1. CaZrMn2Co2 (Imm2), +1% biaxial strain in the (001) plane: DFT (PBEsol) length of lattice vector a 5.029 Å, cell parameter along the b axis 5.109 Å, unit-cell edge length c 6.766 Å, density ρ 6.858 g/cm^3, average distance from each atom to its closest neighbor 2.568 Å, minimum distance from Zr to its nearest neighbors 2.791 Å
2. Cd4S2SeTe (Pmm2), at 4.5 GPa: rev-vdW-DF2 length of lattice vector a 3.778 Å, cell parameter along the b axis 3.916 Å, unit-cell edge length c 12.05 Å, density ρ 6.706 g/cm^3, average distance from each atom to its closest neighbor 2.671 Å, minimum distance from Se to its nearest neighbors 2.742 Å
3. ScNbN2I2 (P-6m2), -1.5% uniaxial strain along [0001]: PBE+D3(BJ) length of lattice vector a 3.553 Å, unit-cell edge length c 10.52 Å, density ρ 6.058 g/cm^3, average distance from each atom to its closest neighbor 2.273 Å, minimum distance from I to its nearest neighbors 2.844 Å, maximum first-shell I–neighbour separation r_max 2.844 Å
4. Au2AgSn (Amm2): DFT (PBEsol) length of lattice vector a 4.732 Å, cell parameter along the b axis 5.967 Å, unit-cell edge length c 10.42 Å, density ρ 14.01 g/cm^3, average distance from each atom to its closest neighbor 2.893 Å, minimum distance from Au to its nearest neighbors 2.880 Å
5. RbLiTa2O6 (Amm2), -3% biaxial strain in the (001) plane: DFT (PBE) length of lattice vector a 7.735 Å, cell parameter along the b axis 5.507 Å, unit-cell edge length c 5.954 Å, density ρ 7.206 g/cm^3, average distance from each atom to its closest neighbor 1.991 Å, minimum distance from Li to its nearest neighbors 1.914 Å
6. Ag2CoCrO4 (C2/m): PBE+U length of lattice vector a 24.28 Å, cell parameter along the b axis 2.927 Å, unit-cell edge length c 5.135 Å, lattice parameter β (conventional cell) 96.90 °
7. HfScN2 (P4/nmm): DFT (PBE) length of lattice vector a 3.200 Å, unit-cell edge length c 9.058 Å, density ρ 9.004 g/cm^3, average distance from each atom to its closest neighbor 2.221 Å
8. ordered Mg0.5Zn0.5O (P3m1), P3m1 order with 33% unlike pairs: DFT (PBEsol) length of lattice vector a 3.262 Å, unit-cell edge length c 15.40 Å, density ρ 4.271 g/cm^3, average distance from each atom to its closest neighbor 1.971 Å
9. CuIn2Al3O8 (Cm): DFT (PBE) length of lattice vector a 17.10 Å, cell parameter along the b axis 3.270 Å, unit-cell edge length c 5.744 Å, density ρ 5.216 g/cm^3, average distance from each atom to its closest neighbor 1.903 Å, lattice parameter β (conventional cell) 95.64 °
10. CoPt3Ni2Cu6 (Pmm2), +2.4% biaxial strain in the (100) plane: DFT (PBEsol) length of lattice vector a 2.578 Å, cell parameter along the b axis 13.02 Å, unit-cell edge length c 4.489 Å, density ρ 12.60 g/cm^3, average distance from each atom to its closest neighbor 2.571 Å, minimum distance from Ni to its nearest neighbors 2.578 Å
11. AlGaV2Se8 (C2): DFT (PBEsol) length of lattice vector a 7.709 Å, cell parameter along the b axis 10.15 Å, unit-cell edge length c 7.710 Å, density ρ 4.570 g/cm^3, average distance from each atom to its closest neighbor 2.300 Å, lattice parameter β (conventional cell) 90.02 °
12. Li4Rh2ZnPb (R3m): DFT (PBEsol) length of lattice vector a 4.338 Å, unit-cell edge length c 21.19 Å, density ρ 7.302 g/cm^3, average distance from each atom to its closest neighbor 2.552 Å